Computed values

According to r2SCAN, the Σ3 (112) symmetric tilt grain boundary about [1-10] in b.c.c. W (pulled along its normal at 0 K with the lateral lattice held, 20-site bicrystal 2.7 Å across at its narrowest with boundaries 13 Å apart, 450 eV cutoff, strain counted from the clean bicrystal's length, tension positive) (remark: not fully relaxed) has a normal stress σn (ε = 24.75%) of 29.8 GPa, a normal stress σn (ε = 25.5%) of 31.2 GPa and a normal stress σn (ε = 27%) of 33.5 GPa.
At the r2SCAN level, Tl substituting for Au at the Σ9 (221)[1-10] symmetric tilt grain boundary in fcc Au (one Tl atom per 0.51 nm² of boundary, pulled along its normal at 0 K with the lateral lattice held, 76-site bicrystal 5.8 Å across at its narrowest with boundaries 13 Å apart, strain counted from the clean bicrystal's length, tension positive) (remark: a rearranged structure's, as it has already given way in part) shows a normal stress σn (ε = 9%) of 5.3 GPa, a normal stress σn (ε = 12%) of 6.5 GPa, a normal stress σn (ε = 13.5%) of 6.8 GPa, a normal stress σn (ε = 14.25%) of 7.0 GPa and a normal stress σn (ε = 15%) of 6.5 GPa.
According to r2SCAN, the Σ5 (310)[001] symmetric tilt grain boundary in CsCl-type NiAl (pulled along its normal at 0 K with the lateral lattice held, 112-site bicrystal 5.7 Å across at its narrowest with boundaries 13 Å apart, 450 eV cutoff, strain counted from the clean bicrystal's length, tension positive) (remark: not fully relaxed) has a normal stress σn (ε = 16.5%) of 14.8 GPa, a normal stress σn (ε = 18%) of 14.4 GPa and a normal stress σn (ε = 24%) of 13.1 GPa.
According to r2SCAN, the Σ35 (513)[11-2] symmetric tilt grain boundary in fcc Cu (pulled along its normal at 0 K with the lateral lattice held, 40-site bicrystal 4.4 Å across at its narrowest with boundaries 12 Å apart, 450 eV cutoff, strain counted from the clean bicrystal's length, tension positive) (remark: not fully relaxed) has a normal stress σn (ε = 22.5%) of 11.9 GPa, a normal stress σn (ε = 24%) of 13.1 GPa and a normal stress σn (ε = 27%) of 12.8 GPa.